Calculated properties

With r²SCAN, we obtain for SbSeI (P3m1) a r2SCAN electronic dielectric constant of 11.26. Calculations on Tl2MoO4 (C2) with r²SCAN yield a r2SCAN electronic dielectric constant of 4.26. Calculations on LuCuS₂ (P3m1) with r²SCAN yield a r2SCAN electronic dielectric constant of 7.68. Calculations on fluorite-type barium chloride with r²SCAN yield a r2SCAN electronic dielectric constant of 2.80. Calculations on Ba2PbThO6 (R-3) with r²SCAN yield a r2SCAN electronic dielectric constant of 4.55. With r²SCAN, we obtain for NaH₂Se(SeH) (P2₁) a r2SCAN electronic dielectric constant of 3.38. With r²SCAN, we obtain for Ca₅Si₂N₆ (C2/m) a r2SCAN electronic dielectric constant of 4.78. Calculations on LiIn2SbO6 (Pmn21) with r²SCAN yield a r2SCAN electronic dielectric constant of 3.79. With r²SCAN, we obtain for LiGaSe2 (Pna21) a r2SCAN electronic dielectric constant of 5.28. Calculations on KI₅O₁₂ (C2) with r²SCAN yield a r2SCAN electronic dielectric constant of 3.88. With r²SCAN, we obtain for Li₂BiSbO₆ (C2) a r2SCAN electronic dielectric constant of 3.74. Calculations on BaNbO₂N (P4mm) with r²SCAN yield a r2SCAN electronic dielectric constant of 5.36. Calculations on CuGaSnSe₄ (I4̄) with r²SCAN yield a r2SCAN electronic dielectric constant of 9.03. Calculations on calcite-type aluminum orthoborate with r²SCAN yield a r2SCAN electronic dielectric constant of 3.04. With r²SCAN, we obtain for lithium nitridotungstate (P4₂/nmc) a r2SCAN electronic dielectric constant of 4.46. With r²SCAN, we obtain for Zn₂(BO₃)(OH) (P2₁) a r2SCAN electronic dielectric constant of 2.80. Calculations on LaCuZnAs₂ (P3m1) with r²SCAN yield a r2SCAN electronic dielectric constant of 17.22. Calculations on CsZnP (P4/nmm) with r²SCAN yield a r2SCAN electronic dielectric constant of 7.75. Calculations on Na2SrSnSe4 (Fmm2) with r²SCAN yield a r2SCAN electronic dielectric constant of 5.57. With r²SCAN, we obtain for CsSeCN (P4/nmm) a r2SCAN electronic dielectric constant of 2.88. Calculations on InSn₂Br₅ (I4/mcm) with r²SCAN yield a r2SCAN electronic dielectric constant of 6.28. With r²SCAN, we obtain for molybdenum ditelluride (R3m) a r2SCAN electronic dielectric constant of 17.33. When MoTe2 (2H, P63/mmc) is measured, the electronic permittivity is 8.4 (along c, 77 K, derived from reflectance at 1.6 um, liquid-nitrogen temperature). Calculations on Pb₅Bi₂O₄F₈ (Imm2) with r²SCAN yield a r2SCAN electronic dielectric constant of 4.40. Calculations on NaTlCl₃ (R3) with r²SCAN yield a r2SCAN electronic dielectric constant of 3.28. With r²SCAN, we obtain for Lu₃InGe₄O₁₄ (R3̄m) a r2SCAN electronic dielectric constant of 4.13. Calculations on CsTaB₂O₆ (Cm) with r²SCAN yield a r2SCAN electronic dielectric constant of 3.23. With r²SCAN, we obtain for Ba₂SeO₅ (I4mm) a r2SCAN electronic dielectric constant of 3.18. Calculations on vacancy-ordered double perovskite cesium hafnium bromide with r²SCAN yield a r2SCAN electronic dielectric constant of 3.31. Calculations on Ba₃PCl₃ (Pm3̄m) with r²SCAN yield a r2SCAN electronic dielectric constant of 4.14. Calculations on AlSbO4 (P2/c) with r²SCAN yield a r2SCAN electronic dielectric constant of 3.71. Calculations on CuIn2Se3I (P1) with r²SCAN yield a r2SCAN electronic dielectric constant of 7.57. Calculations on PbYCuS₃ (Cmcm) with r²SCAN yield a r2SCAN electronic dielectric constant of 8.72.